Computed values

formula & space group & system & functional & remark & result \\
\hline
absorbed moisture (a single H2O, molecular or as two -OH groups) in low-density amorphous InGaZnO4 at 5.24 g/cc & - & charge 0, as two hydroxyls, with O bonded to Zn at 2.04 Å, In at 2.15 Å, In at 2.61 Å, and O bonded to Zn at 1.90 Å, Zn at 2.00 Å & r2SCAN & a learned potential made the glass & highest harmonic wavenumber of the defect with the host atoms frozen 3773 1/cm; Bader charge averaged over those O atoms -1.25 e \\
C & Fd-3m & 90° Shockley partial, Burgers vector 1/6⟨112⟩, line along ⟨110⟩, glide plane (111), core structure: glide set, with the single-period reconstruction, dipole array with cores 12 Å apart & r2SCAN & not checked against measurements & dislocation core energy with the core cutoff radius set to b 0.813 eV/Å; E_core + Eel + ESF per unit length of dislocation 2.225 eV/Å; coefficient of ln(R/rc) in the elastic energy per unit length 0.618 eV/Å; excess volume per unit length of dislocation line 0.9 Å³/Å \\
the gas-phase reaction Al(CH3CH(CH3)O)(CH3)2 + Si(NH2)4 → Al(NHSi(NH2)3)(CH3)2 + CH3CH(CH3)OH & - & second reactant: a molecular model of an amino group; surface modeled: silicon nitride & ωB97M-V//ωB97X-D3(BJ) & - & Eckart tunnelling factor κ at 100 °C for the highest TS 1; Eckart tunnelling factor κ at 200 °C for the highest TS 1; Eckart tunnelling factor κ at 300 °C for the highest TS 1; Eckart tunnelling factor κ at 400 °C for the highest TS 1 \\
Mo_2 cluster on a 1T-SnS2 monolayer & - & lowest total energy among the structures sampled, no cluster-surface reaction & r2SCAN+rVV10 & this method missed its lab check; rests on an intact structure that is metastable against reacting with the surface; the flat form isn't level & energy gain per atom on clustering of isolated adatoms (positive if clustering is favorable) -0.54 eV; energy required to detach a single atom from the cluster onto the bare surface as an isolated adatom -1.08 eV; formation energy per atom with respect to bulk metal 2.75 eV; average binding energy per atom of the supported cluster, free-atom reference (positive = bound) 3.23 eV \\
gas-phase reaction As(OMe)3 → AsH(OMe)2 + HCHO & - & - & transition-state theory on PBE0-D3(BJ) & not checked against measurements & log10 k∞ (s⁻¹) at 200 °C -10.6; log10 k∞ (s⁻¹) at 300 °C -6.4; log10 k∞ (s⁻¹) at 400 °C -3.5 \\
isolated neutral Ga–Hg atom pair & - & different orbitals for different spins, lowest state found & scalar-relativistic Hartree-Fock & unlike r2SCAN's & N↑ − N↓ at 1.3 Å separation 3; N↑ − N↓ at 1.4 Å separation 3; N↑ − N↓ at 1.5 Å separation 3 \\
a-Si3N4 with an areal density of 4.3 per nm² for NH2 and 4.3 per nm² for NH & - & reaction N-H* + Mo(MeCp)(CO)2(NO) → N-Mo(CO)2(NO)* + MeCpH (Mo(MeCp)(CO)2(NO) = dicarbonyl(methylcyclopentadienyl)(nitrosyl)molybdenum) at a full inhibitor layer of acetylacetone (enol) (bound by Hacac + NH2* → C5H7O2* + NH3; 3.4 per nm²), less one molecule per cell,, 1.16 nm² periodic slab, gas held at 10 Pa & transition-state theory on rev-vdW-DF2//r2SCAN+rVV10 & not checked against measurements; an unconfirmed saddle; its edge-sharing tetrahedra may be unusually reactive; one patch of a glass that a learned potential made; the slab has a lower form; with estimated vibrations & common logarithm of the forward reaction rate coefficient (per second, from the adsorbed state) at 250 °C -12.6 \\
clean W(110) & - & reaction WCl5 → WCl4* + Cl* at a full inhibitor layer of acetylacetone (enol) (bound by Hacac → C5H7O2* + ½ H2; 2.7 per nm²), 1.48 nm² periodic slab, gas held at 10 Pa & transition-state theory on r2SCAN+rVV10 & not checked against measurements; from a constrained structure, not a true saddle; the adsorbed precursor is ionized, so this holds only at about one per cell; the top may be a constrained point on the way into the layer; with estimated vibrations & lg(A/s⁻¹) for the forward reaction of the adsorbed reactant, T = 400 °C 13.0; common logarithm of the forward reaction rate coefficient (per second, from the adsorbed state) at 400 °C 6.0 \\
α-quartz SiO2(10-10) with 7.6 vicinal silanols per nm² & - & Si atom (in C3H9Si; bonded to 3 C, and to O of the surface) of the adsorbed product of the step O-H* + SiMe3(NMe2) → O-SiMe3* + HNMe2, coverage 0.76 per nm² & r2SCAN on r2SCAN+rVV10 geometries & the product may have lower forms & Bader atomic charge q(Si) in the electronic ground state 2.89 e; atoms-in-molecules (AIM) charge on Si with the core vacancy present and its charge counted 2.17 e; increase in the adsorbate's Bader electron population with the core hole (an overestimate of the charge transfer) 0.20 \\
β-Ga2O3 & - & point defect C_i, ground-state configuration along the migration path & HSE06 & a rival form or path lies close; not checked against measurements & lowest principal value of the force dipole tensor at defect charge q = +4, Fermi level at the top of the valence band (positive when it dilates the crystal) 10.1 eV; P2 (principal elastic dipole components ordered P1 ≤ P2 ≤ P3, positive = expansive), q = +4, EF = E_VBM 18.4 eV; largest principal value of the elastic dipole tensor in charge state +4 with the Fermi level at the VBM (positive for lattice expansion) 24.7 eV \\
amorphous 2:1:1 indium-gallium-zinc oxide & - & O atom (bonded to 2 In and 1 Zn at 1.96 to 2.10 Å), pristine, quenched model 2 & r2SCAN with semicore states & such values missed their lab check; a learned potential made the glass & ¹⁷O quadrupolar coupling constant C_Q 2.85 MHz \\
zinc-blende InP & - & point defect Pd_i & r2SCAN+rVV10 with HSE06 band edges & a lower state may be missing; less sure for a partly filled d or f shell & transition level ε(+/0) measured from the VBM 0.26 eV; transition level ε(+/0) measured down from the CBM 1.16 eV \\